DFT results

Calculations on the Fe_Al defect in nickel aluminate (I4_1/amd) (1 in 8) with HSE (remark: doubtful: the cell isn't fully relaxed) yield a total spin moment m_s of the cell of 9 μ_B and a maximum local spin moment of 1.736 μ_B. With EV93, we obtain for the Ni_Ge^× defect in NiIn2GeO6 (R3) (40-atom cell) a total spin moment m_s of the cell of 7.996 μ_B and a maximum local spin moment of 1.612 μ_B. Calculations on B substituting for N (next to 3 Ta and 3 V) in Ta2NbVN4 (P-6m2) (1 in 16) with SCAN+rVV10 (remark: doubtful: the moment doesn't fit the electron count, so bands are partly filled on this k-mesh) yield a total spin moment m_s of the cell of 0.567 μ_B and a maximum local spin moment of 0.117 μ_B. Calculations on the C_S defect (site 4 of 5) in 15R-zinc sulphide (R3m) (20% C) with PBEsol+SOC (remark: doubtful) yield a total spin moment m_s of the cell of 0.390 μ_B, a maximum local spin moment of 0.115 μ_B and a maximum absolute local orbital moment of 0.000 μ_B. Calculations on the Co_Mn defect in RbMnI3 (P6_3/mmc) (1 in 6) with GGA-PBEsol yield a total spin moment m_s of the cell of 2 μ_B and a maximum local spin moment of 4.249 μ_B. With HSE, we obtain for Cs substituting for Ba (7-fold site) in Ba3VO6 (Cmc21) (8.33% Cs) (remark: doubtful: the cells may differ in a second way, such as a distortion that only some of them made, so their differences needn't come from the stated change) a total spin moment m_s of the cell of 1 μ_B. With BLYP, we obtain for the N_O defect (4-fold site) in pyroxene NaMnGe2O6 (4.17% N) a total spin moment m_s of the cell of 15 μ_B and a maximum local spin moment of 3.606 μ_B. Calculations on the Bi_Cd defect (next to 1 Se and 3 Te) in ordered CdSe0.5Te0.5 (P3m1) (1 in 16) with BLYP (remark: doubtful: the moment doesn't fit the electron count, so bands are partly filled on this k-mesh) yield a total spin moment m_s of the cell of 0.662 μ_B and a maximum local spin moment of 0.326 μ_B. With rVV10, we obtain for the Nb_Bi defect (site 2 of 2) in GeBi4Te7 (P-3m1) (1 in 12) a total spin moment m_s of the cell of 2 μ_B and a maximum local spin moment of 1.437 μ_B. Calculations on the N_O defect (site 2 of 2) in barium stannate (I4/mcm) (1 in 18) with r²SCAN (remark: doubtful) yield a total spin moment m_s of the cell of 1 μ_B and a maximum local spin moment of 0.588 μ_B. With mBEEF, we obtain for the Ti_Sr^× defect in SrTiF5 (C2/c) (28-atom cell) a total spin moment m_s of the cell of 6 μ_B and a maximum local spin moment of 1.612 μ_B. Calculations on the Fe_V defect (10-fold site) in SrV3O7 (Pmmn) (1 in 12) with r²SCAN yield a total spin moment m_s of the cell of 15 μ_B and a maximum local spin moment of 3.569 μ_B. Calculations on As substituting for O (2-fold site) in CuSiO3 (Pmma) (1 in 24) with TM (remark: not the ground state) yield a total spin moment m_s of the cell of 9 μ_B and a maximum local spin moment of 0.756 μ_B. Calculations on the Cd_In defect (site 2 of 2) in KYIn2Cl6 (R3) (1 in 6) with PBEsol+SOC yield a total spin moment m_s of the cell of 1 μ_B, a maximum local spin moment of 0.349 μ_B and a maximum absolute local orbital moment of 0.000 μ_B. Calculations on the V_Ga^× defect (site 1 of 4) in ordered In0.2Ga0.8N (Cm) (30-atom cell) with r²SCAN yield a total spin moment m_s of the cell of 3 μ_B and a maximum local spin moment of 0.627 μ_B. Calculations on the Bi_Zn defect in zinc selenite (Pnma) (1 in 8) with r²SCAN+D3(BJ) yield a total spin moment m_s of the cell of 1 μ_B and a maximum local spin moment of 0.169 μ_B. Calculations on the Cu_Zn defect (site 3 of 3) in Zn3Mo2O9 (P2_1/m) (1 in 6) with TM yield a total spin moment m_s of the cell of 0.999 μ_B and a maximum local spin moment of 0.656 μ_B. With LDA, we obtain for the Cl_i^× defect in KNa2SbCl6 (R3) (30-atom cell) (remark: doubtful) a total spin moment m_s of the cell of 0.490 μ_B and a maximum local spin moment of 0.086 μ_B. With PBEsol+SOC, we obtain for the Mn_Ta defect in γ-Ba4Ta2O9 (P6_3/m) (1 in 4) a total spin moment m_s of the cell of 2 μ_B, a maximum local spin moment of 1.799 μ_B and a maximum absolute local orbital moment of 0.027 μ_B. With TM, we obtain for the V_I^× defect (site 1 of 2) in CsAuI4O12 (C2) (36-atom cell) a total spin moment m_s of the cell of 1 μ_B and a maximum local spin moment of 0.500 μ_B. With GGA-PBEsol, we obtain for the Zr_Zn defect in zinc telluride (P6_422) (1 in 12) (remark: doubtful: the moment doesn't fit the electron count, so bands are partly filled on this k-mesh) a total spin moment m_s of the cell of 0.997 μ_B and a maximum local spin moment of 0.493 μ_B. With SOGGA11, we obtain for a neutral Si interstitial in SnSi5Ge6 (P2) (24-atom cell) (remark: doubtful) a total spin moment m_s of the cell of 0.001 μ_B. With GGA-PBEsol, we obtain for the Fe_Mn defect in Mn3Co8Si5 (Pm-3m) (1 in 6) a total spin moment m_s of the cell of 34.91 μ_B and a maximum local spin moment of 3.082 μ_B. With AK13, we obtain for the V_N^× defect in SrTaNO2 (I4cm) (40-atom cell) (remark: doubtful: the moment doesn't fit the electron count, so bands are partly filled on this k-mesh) a total spin moment m_s of the cell of 1.222 μ_B and a maximum local spin moment of 0.086 μ_B. With HSE, we obtain for the Sb_Mo defect (3-fold site) in MoVS3Te (P3m1) (1 in 6) a total spin moment m_s of the cell of 5.636 μ_B and a maximum local spin moment of 1.373 μ_B. With GGA-PBEsol, we obtain for the Ge_Bi defect (6-fold site) in SrBi2TiO6 (R3) (1 in 6) a total spin moment m_s of the cell of 0.999 μ_B and a maximum local spin moment of 0.168 μ_B. Calculations on the Cr_Al defect in alpha-silver aluminate (1 in 16) with EV93 yield a total spin moment m_s of the cell of 3.002 μ_B and a maximum local spin moment of 2.817 μ_B. With GGA-PBEsol, we obtain for a neutral Zn vacancy (site 6 of 7) in Zn7S5SeTe (R3m) (42-atom cell) (remark: doubtful) a total spin moment m_s of the cell of 0.275 μ_B and a maximum local spin moment of 0.045 μ_B. Calculations on the In_Cd defect in CdCr2SnO6 (R3) (1 in 4) with AK13 yield a total spin moment m_s of the cell of 25 μ_B and a maximum local spin moment of 3.128 μ_B. With r²SCAN+D3(BJ), we obtain for the Fe_Hg defect in cinnabar (mercury sulfide) (1 in 12) a total spin moment m_s of the cell of 4 μ_B and a maximum local spin moment of 3.423 μ_B. Calculations on the P_S defect (next to 2 Mo and 1 V) in V2TiMoS8 (Pmm2) (12.5% P) with HSE06+D3(BJ) yield a total spin moment m_s of the cell of 1.671 μ_B and a maximum local spin moment of 1.653 μ_B. With GGA-PBEsol, we obtain for the V_Rb^× defect in vacancy-ordered double perovskite rubidium hexachlorozirconate (Fm-3m) (36-atom cell) (remark: doubtful) a total spin moment m_s of the cell of 0.995 μ_B.